Computed values

## Pt<sub>4</sub>ScCa [F-43m, cubic], neutral Sc antisite on the Pt site, calculated in a cell of 24 atoms
PBEsol results
DOS within ~0.4 eV of E<sub>F</sub>: 0.617 states/eV per atom

## Mo<sub>2</sub>WHf<sub>5</sub>N<sub>8</sub> [Pm, monoclinic]
r²SCAN results
DOS within ~0.4 eV of E<sub>F</sub>: 0.276 states/eV per atom
mixing enthalpy with respect to Pmn21 W<sub>3</sub>MoN<sub>4</sub> and Pmn21 Hf<sub>3</sub>MoN<sub>4</sub>: -81.94 meV/atom

## IrNb<sub>3</sub> [Pm-3n, cubic]
r²SCAN results
DOS within ~0.4 eV of E<sub>F</sub>: 0.667 states/eV per atom

## MoW<sub>4</sub>N<sub>5</sub> [P-6m2, hexagonal], B replacing N (site 1 of 3), 1 in every 20 substituted
r²SCAN results
remark: doubtful: the cells may differ in a second way, such as a distortion that only some of them made, so their differences needn't come from the stated change
DOS within ~0.4 eV of E<sub>F</sub>: 0.477 states/eV per atom

## YLuAsBi [R3m, rhombohedral]
PBEsol results
DOS within ~0.4 eV of E<sub>F</sub>: 0.216 states/eV per atom

## Si<sub>3</sub>C [P-4m2, tetragonal], P replacing C, 1 in every 8 substituted
WC results
DOS within ~0.4 eV of E<sub>F</sub>: 0.106 states/eV per atom

## Mo6IrPt [Pm-3], Ag substituting for Pt, 1 in 4
AM05 results
remark: doubtful: the average over energy may be far from the value at the Fermi level itself, and can even change the other way
DOS within ~0.4 eV of E<sub>F</sub>: 1.071 states/eV per atom

## Cu<sub>4</sub>PtY [F-43m, cubic], Ag replacing Cu, 1 in every 16 substituted
PBEsol results
DOS within ~0.4 eV of E<sub>F</sub>: 0.484 states/eV per atom

## ZrHfSe<sub>2</sub>Te<sub>2</sub> [P-3m1, trigonal], Ti replacing Hf, 1 in every 4 substituted
rev-vdW-DF2 results
remark: doubtful
DOS within ~0.4 eV of E<sub>F</sub>: 0.294 states/eV per atom

## Si<sub>2</sub>CGe [P3m1, trigonal]
BLYP results
DOS within ~0.4 eV of E<sub>F</sub>: 0.165 states/eV per atom

## TaVC [P3m1]
PBE results
DOS within ~0.4 eV of E<sub>F</sub>: 0.509 states/eV per atom

## Pd2PtNi12 [C2/m]
PBE results
DOS within ~0.4 eV of E<sub>F</sub>: 1.525 states/eV per atom
DOS spin polarization near E<sub>F</sub>: -65.67 %
largest single-site spin moment (m<sub>max</sub>): 0.750 μ_B
mixing enthalpy with respect to R-3m PdNi<sub>4</sub> and R-3m PtNi<sub>4</sub>: -1.511 meV/atom

## Pt2PdNiSi4 [Pm], Cu substituting for Ni, 1 in 4
PBE results
DOS within ~0.4 eV of E<sub>F</sub>: 0.295 states/eV per atom

## BiTaS4 [Cm], neutral Ta vacancy, 36-atom cell
r²SCAN+D3(BJ)-ATM results
DOS within ~0.4 eV of E<sub>F</sub>: 0.190 states/eV per atom

## hR6-CaSi<sub>2</sub>, neutral Si-site vacancy (site 1 of 2), calculated in a cell of 24 atoms
r²SCAN results
DOS within ~0.4 eV of E<sub>F</sub>: 0.194 states/eV per atom

## ZrTaHfN<sub>3</sub> [P3m1, trigonal], O replacing N (next to 3 Hf and 3 Zr), O doping level: 16.7%
r²SCAN results
DOS within ~0.4 eV of E<sub>F</sub>: 0.345 states/eV per atom

## VMoS<sub>3</sub>Te [Pm, monoclinic]
PBE+D3(BJ) results
remark: doubtful
DOS within ~0.4 eV of E<sub>F</sub>: 0.505 states/eV per atom
DOS spin polarization near E<sub>F</sub>: -5.70 %

## NiCoO<sub>2</sub> [R-3m, rhombohedral]
PBE results
DOS within ~0.4 eV of E<sub>F</sub>: 0.639 states/eV per atom
DOS spin polarization near E<sub>F</sub>: -86.91 %
largest single-site spin moment (m<sub>max</sub>): 2.378 μ_B

## eta-AuSn4 [Ccce], Pt substituting for Au, 25% Pt
AM05 results
DOS within ~0.4 eV of E<sub>F</sub>: 0.398 states/eV per atom

## NbSiC<sub>2</sub> [P6<sub>3</sub>mc, hexagonal], neutral Nb-site vacancy, calculated in a cell of 32 atoms
optB88-vdW results
DOS within ~0.4 eV of E<sub>F</sub>: 0.299 states/eV per atom

## ZrN [P6<sub>3</sub>/mmc, hexagonal], at a (0001) biaxial strain of +1.5%
rev-vdW-DF2 results
DOS within ~0.4 eV of E<sub>F</sub>: 0.250 states/eV per atom

## NiScSi [Pnma, orthorhombic], Hf replacing Sc, Hf doping level: 25%
PBE results
DOS within ~0.4 eV of E<sub>F</sub>: 0.556 states/eV per atom

## SnMnSb<sub>2</sub>O<sub>8</sub> [C2/m, monoclinic]
PBE results
DOS within ~0.4 eV of E<sub>F</sub>: 0.155 states/eV per atom
DOS spin polarization near E<sub>F</sub>: 39.47 %
largest single-site spin moment (m<sub>max</sub>): 4.055 μ_B

## Os<sub>2</sub>CsO<sub>6</sub> [Fd-3m, cubic], neutral Cs-site vacancy, calculated in a cell of 36 atoms
r²SCAN results
remark: doubtful: the average over energy may be far from the value at the Fermi level itself, and can even change the other way
DOS within ~0.4 eV of E<sub>F</sub>: 0.597 states/eV per atom

## IrBa<sub>2</sub>O<sub>4</sub> [I4/mmm, tetragonal], P replacing O (next to 1 Ir), 1 in every 20 substituted
PBE results
DOS within ~0.4 eV of E<sub>F</sub>: 0.489 states/eV per atom

## Ag [C2/m, monoclinic], substitutional Pt atom, Pt doping level: 12.5%
revPBE results
DOS within ~0.4 eV of E<sub>F</sub>: 0.255 states/eV per atom

## IrTe2 [P-3m1], Nb substituting for Ir, 16.7% Nb
PBE results
DOS within ~0.4 eV of E<sub>F</sub>: 0.462 states/eV per atom

## NiRu [R-3m, rhombohedral], neutral interstitial B atom, calculated in a cell of 32 atoms
PBE results
DOS within ~0.4 eV of E<sub>F</sub>: 1.330 states/eV per atom

## Zr2N [P42/mnm], Sn substituting for Zr, 1 in 16
r²SCAN+rVV10 results
DOS within ~0.4 eV of E<sub>F</sub>: 0.468 states/eV per atom

## Ti<sub>2</sub>S<sub>3</sub>Se [P3m1, trigonal], neutral S antisite on the Se site, calculated in a cell of 24 atoms
optB86b-vdW results
remark: doubtful: the average over energy may be far from the value at the Fermi level itself, and can even change the other way
DOS within ~0.4 eV of E<sub>F</sub>: 0.395 states/eV per atom

## Ni<sub>3</sub>CoSi<sub>8</sub> [Pm-3m, cubic]
SCAN results
DOS within ~0.4 eV of E<sub>F</sub>: 0.186 states/eV per atom

## MoV<sub>3</sub>Ti<sub>4</sub>N<sub>4</sub> [Pmm2, orthorhombic]
PBE results
DOS within ~0.4 eV of E<sub>F</sub>: 0.682 states/eV per atom